Computed values

Within PBE+D3(BJ), ordered W0.5Mo0.5SSe (P-6m2) ((0001) in-plane biaxial strain of -0.5%) is found to have a V/N of 18.4 Å³/atom.
Within DFT-PBE, TeMoO6 (I4/m) is found to have a formation energy per atom of -1.27 eV/atom.
Within PBEsol+D3, zinc-blende CdTe (F-43m) (+1.5% biaxial strain in the (001) plane, other dimensions held) is found to have a lowest zone-centre optic mode frequency (negative when imaginary) of 141.1 cm⁻¹.
anatase titania (I41/amd) was studied in DFT-HSE06, where its theoretical lowest direct bandgap equals 3.833 eV. When TiO2 (I41/amd) is measured, the smallest direct gap is 3.5 eV (anatase).
Within DFT-r2SCAN, Sn4NbSc (F222) (remark: doubtful: it includes the strain energy of another functional's geometry) is found to have a formation energy per atom of -0.24 eV/atom.
An atomically thin sheet of tin(II) sulfide was studied in DFT-PBEsol, where its electron affinity equals 3.21 eV.
Within PET-OMat-S (machine-learned potential), ordered LiAlSi0.5Ge1.5O6 (P1) is found to have a V/N of 10.8 Å³/atom.
Within HSEsol, SrEuAsI (R3m) ([1-100]–[0001] shear strain: +6.75%) is found to have a net spin moment of 1.75 μ_B/atom.